DFT results

| Formula | System | Theory | Remark | Reaction enthalpy at 298 K [eV] |
|---|---|---|---|---|
| overall reaction 2 Ni(CO)₄(g) + 3 SiH₂Cl₂(g) → Ni₂Si(s) + 2 SiHCl₃(g) + 8 CO(g) + 2 H₂(g) | - | ωB97M(2) with measured sublimation enthalpies and rev-vdW-DF2's formation energy of the solid | the same calculation in ωB97M-V missed its lab check | 6.13 |
| TiI₄(g) + 4/3 Si₃H₈(g) → TiSi₂(s) + 2 SiI₂(g) + 16/3 H₂(g) | - | ωB97M-V with measured sublimation enthalpies and rev-vdW-DF2's formation energy of the solid | this method missed its lab check | 0.94 |
| overall reaction RuCl₄(g) + (4/3) SiH₃CH₃(g) = Ru(s) + (4/3) SiCl₃CH₃(g) + 2 H₂(g) | - | ωB97M(2) with measured sublimation enthalpies | the same calculation in ωB97M-V missed its lab check | -6.11 |
| reaction NiCp2(g) + SiH3CH3(g) → NiSi(s) + 2 CpH(g) + 1/2 C2H4(g) + H2(g) | - | CCSD(T) with measured sublimation enthalpies and rev-vdW-DF2's formation energy of the solid | - | -0.56 |
| reaction 1/2 [RhCl(PF3)2]2(g) + 1/10 Si2H6(g) → Rh(s) + 2 PF3(g) + 1/5 SiCl2(g) + 3/5 HCl(g) | - | ωB97M(2) with measured sublimation enthalpies | the same calculation in ωB97M-V missed its lab check | 1.05 |
| the reaction Ir(CH2CHCH2)3(g) → Ir(s) + 3 CH2CCH2(g) + 3/2 H2(g) | - | CCSD(T) with measured sublimation enthalpies | - | 3.56 |
| reaction of gaseous WBr₅ with 13/4 SiH₂Cl₂(g) to give solid WSi₂, 5/4 SiBr₄(g) and 13/2 HCl(g) | - | ωB97M-V with measured sublimation enthalpies and rev-vdW-DF2's formation energy of the solid | this method missed its lab check | 0.05 |
| reaction Mo(N(CH3)2)4(g) + 7/4 CH3OH(g) → Mo(s) + HN(CH3)2(g) + 7/4 CO(g) + 3/2 N2(g) + 6 CH4(g) | - | ωB97M-V with measured sublimation enthalpies | this method missed its lab check | -4.50 |
| reaction 5 Ni(acac)2(g) + 13 Al(C2H5)3(g) → Ni5Al3(s) + 10 Al(C2H5)2(acac)(g) + 19 C2H4(g) + 19/2 H2(g) | acac: acetylacetonate | ωB97M-V with measured sublimation enthalpies and rev-vdW-DF2's formation energy of the solid | this method missed its lab check | -13.66 |
| the reaction NbCp(CO)4(g) + Si2Cl6(g) + 23/6 H2(g) → NbSi2(s) + 5/3 CH3CCH(g) + 4 CO(g) + 6 HCl(g) | - | ωB97M(2) with measured sublimation enthalpies and rev-vdW-DF2's formation energy of the solid | the same calculation in ωB97M-V missed its lab check | 6.97 |
| reaction Co(CO)3(NO)(g) + 2 SiH3CH3(g) → CoSi2(s) + HCN(g) + 4 CO(g) + 11/2 H2(g) | - | ωB97M(2) with measured sublimation enthalpies and rev-vdW-DF2's formation energy of the solid | the same calculation in ωB97M-V missed its lab check | 3.07 |
| reaction 2 Ru(chd)(CO)3(g) + 3 SiH3N(CH3)2(g) → Ru2Si3(s) + 2 C6H6(g) + 3 CH3NCH2(g) + 6 CO(g) + 8 H2(g) | chd: 1,3-cyclohexadiene | ωB97M-V with measured sublimation enthalpies and rev-vdW-DF2's formation energy of the solid | this method missed its lab check | 2.87 |
| reaction Co(acac)3(g) + 3 Al(CH3)2Cl(g) → CoAl(s) + 1/2 AlCl3(g) + 3/2 AlCl(g) + 21/4 C2H4(g) + 6 CO(g) + 9/2 CH4(g) | acac: acetylacetonate | ωB97M-V with measured sublimation enthalpies and rev-vdW-DF2's formation energy of the solid | this method missed its lab check | 7.38 |
| reaction Ir(EtCp)(cod)(g) + AlH3(N(CH3)3)(g) → IrAl(s) + cyclo[C(CHCH3)CHCHCHCH](g) + 5 C2H4(g) + HCN(g) + 2 H2(g) | cod: 1,5-cyclooctadiene | ωB97M-V with measured sublimation enthalpies and rev-vdW-DF2's formation energy of the solid | this method missed its lab check | 3.21 |
| the reaction Al(CH3CH(CH2)CH3)3(g) + Ru(EtCp)2(g) → RuAl(s) + 2 cyclo[C(CHCH3)CHCHCHCH](g) + 3/2 CH3CH(CH3)CH3(g) + 3/2 CH3C(CH2)CH3(g) + H2(g) | - | CCSD(T) with measured sublimation enthalpies and rev-vdW-DF2's formation energy of the solid | - | 1.54 |
| the reaction Ni(PF3)4(g) + 2 SiH2I2(g) → NiSi2(s) + 4 PF3(g) + 4 HI(g) | - | ωB97M(2) with measured sublimation enthalpies and rev-vdW-DF2's formation energy of the solid | the same calculation in ωB97M-V missed its lab check | 4.93 |